| formula | symmetry | system | theory | remark | result |
|---|---|---|---|---|---|
| LiInO2 | R-3m | (11-20) surface, 4.8 Å film | MACE-MPA-0 (machine-learned potential) | - | surface energy 1.42 J/m2 |
| Ta₃Ge₄Si₂(001) slab | C2 | 6.7 Å film | PBEsol | - | surface energy 2.29 J/m2 |
| Ta₅As₄ | I4/m | - | r²SCAN | doubtful: it includes the strain energy of another functional's geometry | energy of formation -0.59 eV/atom |
| Li₄PdCdIn₂ | R3m | - | PBE | - | density of states within about 0.4 eV of the Fermi level 0.341 states/eV per atom |
| ScBi₂AlO₆ | R3 | neutral interstitial Li (Liᵢ), 40-atom cell, from the pure elements | PBEsol | - | defect formation energy 1.20 eV |
| titanium monosilicide (TiSi) | Cmmm | (010)-oriented surface, 12.5 Å film | revPBE | - | density of states within about 0.2 eV of the Fermi level 0.679 states/eV per atom |
| potassium monofluorophosphate (K₂PO₃F) | Pnma | neutral K monovacancy (V_K) (8-fold site), 28-atom cell | AM05 | doubtful: the moment doesn't fit the electron count, so bands are partly filled on this k-mesh | net spin moment of the cell 0.667 μB; largest spin moment on one atom 0.148 μB |
| GeSi3O8 | Cmmm | neutral Si vacancy (site 2 of 2), 24-atom cell | PBEsol | doubtful: the moment doesn't fit the electron count, so bands are partly filled on this k-mesh | net spin moment of the cell 3.069 μB; largest spin moment on one atom 0.476 μB |
| Ti₂CO₂ | I4̄m2 | - | PBE+D3(BJ) | - | lattice constant a 3.274 Å; lattice constant c 11.71 Å |
| nickel gallium sulfide (NiGa₂S₄) | - | neutral S monovacancy (V_S) (4-fold site) in a sheet, 28-atom cell | r²SCAN | - | density of states within about 0.4 eV of the Fermi level 0.230 states/eV per atom; spin polarisation near the Fermi level 10.29 %; net spin moment of the cell 5.659 μB; largest spin moment on one atom 1.293 μB |
| WTi₅C₆(100) slab | C2/m | 19.2 Å film | PBE | - | work function 4.05 eV |
| IrPtGeSi | Pmc21 | (010) surface, 12.2 Å film | r2SCAN+SOC | - | work function 4.87 eV |